Calculated properties

| formula | system | functional | remark | smallest bonded O–Zn distance [Å] | length of the longest oxygen–zinc bond [Å] | bond length between surface O and adsorbate Al [Å] |
|---|---|---|---|---|---|---|
| hydroxylated (0001) surface of wurtzite ZnO with 5.6 bridging OH groups per nm² | surface O atom (bonded to 2 Zn, and to Al of the adsorbate; 0.2 Å above the adsorbate-free surface's top heavy atom) beside the adsorbed product of the step O-H* + AlCl3 → O-AlCl2* + HCl, coverage 0.92 per nm² | r2SCAN+rVV10 | the slab has an unscreened polarization field; the product may have lower forms | 1.97 | 2.14 | 1.70 |